Computed values

Task: estimate the scalar-relativistic MP2 result for an isolated pair of neutral Co and Au atoms (lowest electronic state found, relative to the separate atoms) (remark: not checked against measurements; less sure, as one determinant describes the pair poorly).
Answer: interaction potential at an internuclear distance of 1.5 Å 15.88 eV, interaction potential at an internuclear distance of 1.6 Å 9.103 eV, interaction potential at an internuclear distance of 1.8 Å 1.906 eV and interaction potential at an internuclear distance of 2 Å -1.157 eV

Task: estimate the r2SCAN on HSE06 geometries result for a hydrogen interstitial paired with nitrogen replacing oxygen in monoclinic HfO2 (space group P2_1/c) (charge +1, spin 1/2, on the O site with 3 Hf at a mean 2.08 Å, about C1 symmetry, nucleus: Hf with 6 O at 2.05 to 2.24 Å and 1 N at 2.17 Å, 2.17 Å from the atom with the most spin) (remark: this charge is never the stable one; the isotropic part lacks core polarization).
Answer: A_iso(¹⁷⁷Hf) -18.2 MHz and ¹⁷⁷Hf dipolar HFC A_dip (A∥ = A_iso + 2A_dip) 0.38 MHz